First-principles data

At the DD-r²SCAN level, a tantalum atom occupying a gallium lattice site in InGaZnO4 (indium gallium zinc oxide) in No. 10 (ordered cation arrangement, most stable geometry at each charge q) (remark: not checked against measurements) shows a relaxation volume at charge +2, Fermi level at the top of the valence band of 12.2 Å3, a relaxation volume at charge +2, Fermi level at the bottom of the conduction band of 19.6 Å3, a strain derivative of the defect formation energy, dE_f/dε, for biaxial tension in the (001) plane, q = +2, E_F at the VBM of 91 meV/% and a formation energy change per unit tensile strain under [100] uniaxial stress, q = +2, E_F at the valence band maximum of 12 meV/%.
According to RPBE, Ag on Au's site in Au in Fm-3m (remark: the same calculation in PBEsol missed its lab check) has a trace of the relaxation volume tensor of 0.0 Å3, a slope of the defect formation energy versus biaxial strain in the (111) plane (tensile positive) of 0 meV/% and a slope of defect formation energy vs. axial tensile strain, uniaxial stress in the [100] direction of 0 meV/%.
At the r2SCAN level, off-center N on Al's site in Ru2Al3 in No. 139 (aluminum site at Wyckoff position 4e) shows an Ω_rel (supercell size: 245 sites) of -2.5 Å3, a minimum interatomic distance between the defect atom and Al of 1.96 Å, a N defect-atom offset from the site center, Δr of 1.06 Å and a Bader charge on the N point-defect atom of -1.34 e.
According to r²SCAN (VASP), C on Si's site at the double Shockley stacking fault (6,2) on (0001) in SiC in P63mc (4H polytype, Zhdanov numbers counted towards the Si face, charge 0) has a defect relaxation volume away from the fault, in the bulk-like region of -9.7 Å3.
According to DD-r²SCAN, a vacancy of Ga next to interstitial F in wurtzite GaN in P63mc (in its lowest form at each charge) (remark: not checked against measurements) has a relaxation volume at charge -2, Fermi level at the top of the valence band of 8.2 Å3, a relaxation volume at charge -2, Fermi level at the bottom of the conduction band of -3.8 Å3, a strain derivative of the defect formation energy, dE_f/dε, for biaxial tension in the (001) plane, q = -2, E_F at the VBM of -139 meV/%, a lowest slope of formation energy vs. tensile strain among defect orientations, uniaxial stress along [100], charge -2, Fermi level at the valence band maximum of -59 meV/% and a strain coefficient of the formation energy (tension positive) for uniaxial loading along [100] with free lateral relaxation, most positive over orientations, charge -2, Fermi level at E_V of -23 meV/%.
According to PBEsol, the antimony interstitial in diamond (carbon) (lowest-energy state along the hop path) (remark: a rival form or path lies close; the same calculation in r2SCAN missed its lab check) has a relaxation volume in charge state 0 of 27.9 Å3.
At the PBEsol level, a substitutional scandium atom in Pt (platinum) in No. 225 (remark: this method missed its lab check) shows a trace of the relaxation volume tensor of 1.8 Å3, a slope of the defect formation energy versus biaxial strain in the (111) plane (tensile positive) of -26 meV/% and a slope of defect formation energy vs. axial tensile strain, uniaxial stress in the [100] direction of -6 meV/%.
According to r2SCAN, Cr on Al's site in wurtzite AlN in P63mc (in its lowest form at each charge) (remark: not checked against measurements) has a relaxation volume in charge state 0 of 2.7 Å3, a strain derivative of the formation energy in charge state 0 under tensile biaxial strain in the (001) plane of -103 meV/%, a rate of change of the formation energy with uniaxial-stress tensile strain along [100], q = 0, lowest value over orientations of -65 meV/% and a strain derivative of the defect formation energy for uniaxial stress along [100] (tensile strain positive), charge state 0, maximum over defect orientations of -23 meV/%.